Calculated properties

| formula | case | functional | remark | result |
|---|---|---|---|---|
| the reaction Ru(acac)2(CO)2* → Ru(acac)(CO)2* + acac* on Ru(0001) precovered with 3.8 NH per nm² | 1.59 nm² cell, acac: acetylacetonate | harmonic transition-state theory on RPBE//rev-vdW-DF2 | any barrier to entering the layer is left out; DFT didn't follow the whole path; may be too fast, as any rise to the separated fragments isn't counted | log₁₀ of the reaction probability per gas-surface collision at 300 °C, without blocking by the layer -25.0 |
| the reaction Ir(C2H4)2(acac)* → Ir(C2H4)(acac)* + C2H4* on Ir(111) precovered with 7.4 O per nm² | 1.61 nm² cell, acac: acetylacetonate | harmonic transition-state theory on RPBE//rev-vdW-DF2 | any barrier to entering the layer is left out; may be too fast, as any rise to the separated fragments isn't counted | log₁₀ of the reaction probability per gas-surface collision at 300 °C, without blocking by the layer -27.4 |
| the reaction Mo((CH3)3CN)2(N(CH3)2)2* → Mo(CH3C(CH2)(CH3)N)((CH3)3CN)(N(CH3)2)2* + H* on Mo(321) precovered with 3.0 N(CH3)2 per nm² | 1.67 nm² cell | harmonic transition-state theory on optB88-vdW//rev-vdW-DF2 | the same calculation in rev-vdW-DF2 missed its lab check on clean surfaces' barriers; any barrier to entering the layer is left out; may be too fast, as any rise to the separated fragments isn't counted | log₁₀ of the reaction probability per gas-surface collision at 300 °C, without blocking by the layer -11.4 |
| reaction chd* → cyclo[CH2CHCHCHCHCH]* + H* on Rh(111) precovered with 11.9 H per nm² | 1.01 nm² cell, chd: 1,3-cyclohexadiene | harmonic transition-state theory on rev-vdW-DF2 | this method missed its lab check on clean surfaces' barriers; any barrier to entering the layer is left out; may be too fast, as any rise to the separated fragments isn't counted | log₁₀ of the reaction probability per gas-surface collision at 300 °C, without blocking by the layer 0.0 |
| reaction SiH3N(CH3)2* → N(CH3)2* + SiH3* on Ni/Si-terminated NiSi(111) precovered with 1.9 acac per nm² | 1.54 nm² cell, acac: acetylacetonate | harmonic transition-state theory on optB88-vdW//rev-vdW-DF2 | the same calculation in rev-vdW-DF2 missed its lab check on clean surfaces' barriers; no saddle, and the path may rise further; may be too fast, as any rise to the separated fragments isn't counted | log₁₀ of the reaction probability per gas-surface collision at 300 °C, without blocking by the layer -4.9 |
| the reaction MoO2Br2* → MoO2Br* + Br* on Si-terminated tetragonal MoSi2(112) precovered with 4.0 N(CH3)2 per nm² | 1.24 nm² cell | harmonic transition-state theory on optB88-vdW//rev-vdW-DF2 | the same calculation in rev-vdW-DF2 missed its lab check on clean surfaces' barriers; the saddle has no imaginary mode on a rigid slab; the surface itself rearranges; any barrier to entering the layer is left out; may be too fast, as any rise to the separated fragments isn't counted | log₁₀ of the reaction probability per gas-surface collision at 300 °C, without blocking by the layer 0.0 |
| dissociation of adsorbed SiHCl3 into adsorbed SiCl3 and H on Co/Si-terminated CoSi(100) with 20.5 preadsorbed Co atoms per nm² | 1.17 nm² surface supercell | harmonic transition-state theory on r2SCAN+rVV10//rev-vdW-DF2 | the same calculation in rev-vdW-DF2 missed its lab check on clean surfaces' barriers; the energy of spin polarization is rev-vdW-DF2's; the path may rise further; only an estimate, as no saddle converged; the slab's lower magnetic state isn't used; may be too fast, as any rise to the separated fragments isn't counted; further bonds break past the saddle | log₁₀ of the surface reaction probability per collision from the gas phase at 300 °C 0.0 |